First-principles data

formula  space group  system  theory  average distance from each atom to its closest neighbor [Å]  minimum first-shell distance around Ga [Å]  first-shell Ga bond distance (max.) [Å]
wurtzite GaN  P63mc  +1% biaxial strain in the (0001) plane, other dimensions held  PBEsol  1.960  1.960  1.961